hydrolysis of the Si–N bond in the silicon nitride cluster model Si(NH₂)₂F-NHSiH₃ by water in aqueous solution, 4 further explicit waters, in pure water, associative path by ωB97M-V/SMD//B3LYP-D4 (remark: this method missed its lab check; in ωB97M-V/SMD it lies below a neighboring minimum, so is no barrier from that side) => G(TS2) − G(separated reactants) for H transfer at 25 °C 56.3 kJ mol⁻¹, ΔG‡ of TS3 (step with 2 H transfers) with respect to the separated reactants at 25 °C 53.2 kJ mol⁻¹, relative Gibbs energy of TS5 (H transfer, 25 °C, separated reactants = 0) 24.6 kJ mol⁻¹
interstitial H in amorphous InGaZnO4 (cooled at 270 K/ps) by HSE06 (relaxed in HSE06) (remark: a learned potential made the glass; not checked against measurements; in r2SCAN it would probably ionise first at some sites) => standard deviation of the minimum single-jump activation energy across sites (H hopping among metals, charge -1) 0.34 eV